Computed values

[r²SCAN] Sr2PdIrO6(100) slab (C2/m, No. 12), terminated by Sr over O: surface relaxation Δz of the outer Sr atoms (relative to the slab center, outward positive) = -0.51 Å